Simulation summary

TaPd in P4/mmm, (110) surface, 3.9 Å film by r2SCAN => γ_surf 2.41 J m-2
Ga5P2Sb3 in R3m, (11-20) surface, 4.1 Å film by PBEsol => γ_surf 0.45 J m-2
Au-Cu compound Au₂Cu in I4/mmm, (001) facet, 11.0 Å thick layer by r2SCAN+SOC (remark: doubtful: it includes the strain energy of another functional's geometry) => γ_surf 0.88 J m-2
Mo-Zn compound MoZn₃ in P6₃/mmc, (0001) facet, 4.4 Å thick layer by PBEsol => γ_surf 1.70 J m-2
cadmium zinc selenide Cd₂ZnSe₃ in P3m1, (112̄0) facet, 6.3 Å thick layer by PBEsol+D3 (remark: doubtful: it includes the strain energy of another functional's geometry) => γ_surf 0.52 J m-2
(010) Ca₂C₂At surface in C2/c, 8.5 Å thick layer by PET-MAD-S 1.6 (machine-learned potential) => γ_surf 0.67 J m-2
calcium copper oxide CaCuO₂ in Cmcm, (001) facet, 5.7 Å thick layer by PBEsol => γ_surf 1.17 J m-2
Pb4SnS3Se2 in Imm2, (010) surface, 11.9 Å film by HSE06 => γ_surf 0.06 J m-2
(110) Cu₂SnSSe₂ surface in Cmc2₁, 17.6 Å thick layer by r2SCAN => γ_surf 0.38 J m-2
lanthanum copper phosphide LaCu₂P₂ in I4/mmm, (100) facet, 7.7 Å thick layer by r2SCAN => γ_surf 1.13 J m-2
Ir-Rh compound Ir₅Rh₄ in Immm, (010) facet, 8.1 Å thick layer by HSE06 (remark: doubtful: it includes the strain energy of another functional's geometry) => γ_surf 3.12 J m-2
HfTi3P2 in I4mm, (100) surface, 3.6 Å film by HSE06 (remark: doubtful: it includes the strain energy of another functional's geometry) => γ_surf 2.16 J m-2
(112̄0) Pb₄SnS₄Te surface in R3m, 6.3 Å thick layer by PBEsol (remark: doubtful: the cells may differ in a second way, such as a distortion that only some of them made, so their differences needn't come from the stated change) => γ_surf 0.49 J m-2
V-Ag compound V₃Ag₂ in I4/mmm, (110) facet, 6.4 Å thick layer by r2SCAN => γ_surf 1.83 J m-2
radium lanthanum osmium oxide Ra₂LaOsO₆ in Fm3̄m, (110) facet, 12.2 Å thick layer by HSE06 (remark: not the ground state; doubtful: it includes the strain energy of another functional's geometry) => γ_surf 1.18 J m-2
zinc telluride ZnTe, (110) facet, 17.1 Å thick layer by r2SCAN => γ_surf 0.32 J m-2; vs experiment: surface energy 0.56 J/m² ((110) face, fracture energy, fracture experiments)
hafnium zirconium nitride Hf₃Zr₆N in Cmc2₁, (010) facet, 8.4 Å thick layer by optB88-vdW (remark: doubtful: it includes the strain energy of another functional's geometry) => γ_surf 1.90 J m-2
hafnium titanium silicide HfTiSi in P6̄2m, (101̄0) facet, 18.0 Å thick layer by rev-vdW-DF2 (remark: doubtful: it includes the strain energy of another functional's geometry) => γ_surf 2.65 J m-2
Sc-Pt-Sn compound Sc₂PtSn in P4/mmm, (110) facet, 9.3 Å thick layer by PET-OMAD-S (machine-learned potential) => γ_surf 0.94 J m-2
RhAg8 in I4/mmm, (001) surface, 8.1 Å film by vdW-DF-C09 (remark: doubtful: it includes the strain energy of another functional's geometry) => γ_surf 1.55 J m-2
platinum tin telluride PtSnTe in Pca2₁, (100) facet, 9.7 Å thick layer by r2SCAN+SOC (remark: doubtful: it includes the strain energy of another functional's geometry) => γ_surf 0.83 J m-2
Ta-W-Mo compound TaW₄Mo in P2₁/m, (010) facet, 8.9 Å thick layer by r2SCAN+rVV10 => γ_surf 3.71 J m-2
MgCd3Zn2S6 in P31m, (10-10) surface, 12.0 Å film by HSE06 => γ_surf 0.34 J m-2
Sr-Pt-Ga compound SrPtGa₃ in Cmcm, (100) facet, 9.4 Å thick layer by HSE06 (remark: doubtful: it includes the strain energy of another functional's geometry) => γ_surf 1.15 J m-2
IrPdSi2 in P21/m, (010) surface, 3.5 Å film by HSE06 (remark: doubtful: it includes the strain energy of another functional's geometry) => γ_surf 1.81 J m-2
cobalt bismuth oxide Co₂BiO₆ in P3̄1m, (112̄0) facet, 9.7 Å thick layer by LDA (remark: doubtful: it includes the strain energy of another functional's geometry) => γ_surf 1.60 J m-2
zirconium titanium nitride ZrTiN₂ in P3̄m1, (101̄0) facet, 6.3 Å thick layer by r2SCAN => γ_surf 2.68 J m-2
nickel silicide Ni₅Si in Cmmm, (010) facet, 20.4 Å thick layer by r2SCAN (remark: doubtful) => γ_surf 2.56 J m-2
strontium scandium copper telluride SrScCuTe₃ in P2₁/m, (010) facet, 4.2 Å thick layer by r2SCAN+rVV10 => γ_surf 0.51 J m-2
(112̄0) TlGeSbBr₆ surface in P312, 14.3 Å thick layer by r2SCAN+SOC (remark: doubtful: it includes the strain energy of another functional's geometry) => γ_surf 0.09 J m-2
(112̄0) Hf₄InC₂As surface in P6̄m2, 8.3 Å thick layer by r2SCAN+SOC (remark: doubtful: it includes the strain energy of another functional's geometry) => γ_surf 2.18 J m-2
Rh-Au compound RhAu₈ in I4/mmm, (110) facet, 12.1 Å thick layer by r2SCAN => γ_surf 1.08 J m-2